Calculated properties

[ωB97X-D3(BJ)] gas-phase reaction CoCp2 + SiCl(OSiH3)3 → CoCpCl + Si(OSiH3)3(cyclo[CHCHCHCHCH]), second reactant: a molecular model of a chloride; surface modeled: silica: entropy change of the reaction at 298 K and 1 bar = 11.8 J/(mol K), zero-point energy correction to the reaction enthalpy = 0.6 kJ/mol
[ωB97X-D3(BJ)] oxidative addition reaction CoCl2 + H2O → CoH(OH)Cl2 in the gas phase (remark: a species has a lower, rearranged form): entropy change of the reaction at 298 K and 1 bar = -124.0 J/(mol K), zero-point energy correction to the reaction enthalpy = -0.4 kJ/mol
[ωB97X-D3(BJ)] SnCl2 + SiF2 → Sn(SiClF2)Cl (insertion, gas phase): entropy change of the reaction at 298 K and 1 bar = -155.1 J/(mol K), zero-point energy correction to the reaction enthalpy = 7.3 kJ/mol
[ωB97X-D3(BJ)] protonolysis reaction SiH3N(CH3)2(g) + CH3CH2OH(g) → SiH3OCH2CH3(g) + HN(CH3)2(g): entropy change of the reaction at 298 K and 1 bar = -1.7 J/(mol K), zero-point energy correction to the reaction enthalpy = 2.5 kJ/mol
[ωB97X-D3(BJ)] protonolysis reaction GaF3(g) + PH3(g) → Ga(PH2)F2(g) + HF(g): entropy change of the reaction at 298 K and 1 bar = 9.4 J/(mol K), zero-point energy correction to the reaction enthalpy = 2.1 kJ/mol
[ωB97X-D3(BJ)] the gas-phase oxidative addition Cu(acac) + CH4 → CuH(acac)(CH3), acac: acetylacetonate (remark: a species has a lower, rearranged form; a species is a high-lying triplet, not what would really form): entropy change of the reaction at 298 K and 1 bar = -93.0 J/(mol K), zero-point energy correction to the reaction enthalpy = -14.2 kJ/mol
[ωB97X-D3(BJ)] gas-phase abstraction Ru(C6H6)(chd) + O → Ru(cyclo[CH2CHCHCHCHCH])(C6H6) + OH, chd: 1,3-cyclohexadiene: entropy change of the reaction at 298 K and 1 bar = 29.1 J/(mol K), zero-point energy correction to the reaction enthalpy = -14.3 kJ/mol
[ωB97X-D3(BJ)] the gas-phase ligand exchange HfCl4 + Ga(CH3)3 → Hf(CH3)Cl3 + Ga(CH3)2Cl: entropy change of the reaction at 298 K and 1 bar = 18.3 J/(mol K), zero-point energy correction to the reaction enthalpy = -1.3 kJ/mol
[ωB97X-D3(BJ)] gas-phase abstraction Rh(EtCp)(chd) + Br → Rh(cyclo[C(CH2CH2)CHCHCHCH])(chd) + HBr, chd: 1,3-cyclohexadiene: entropy change of the reaction at 298 K and 1 bar = 31.4 J/(mol K), zero-point energy correction to the reaction enthalpy = -23.7 kJ/mol
[ωB97X-D3(BJ)] the gas-phase addition CrO2Cl2 + NH3 → Cr(NH2O)(OH)Cl2: entropy change of the reaction at 298 K and 1 bar = -129.1 J/(mol K), zero-point energy correction to the reaction enthalpy = 11.5 kJ/mol
[ωB97X-D3(BJ)] protonolysis reaction TiHI3(g) + H2(g) → TiH2I2(g) + HI(g): entropy change of the reaction at 298 K and 1 bar = 37.0 J/(mol K), zero-point energy correction to the reaction enthalpy = 0.3 kJ/mol
[ωB97X-D3(BJ)] gas-phase ligand exchange Cu(dmap)2 + Al(CH3)3 → Cu(dmap)(CH3) + Al(dmap)(CH3)2, dmap: 1-dimethylamino-2-propoxide: entropy change of the reaction at 298 K and 1 bar = 10.9 J/(mol K), zero-point energy correction to the reaction enthalpy = 5.0 kJ/mol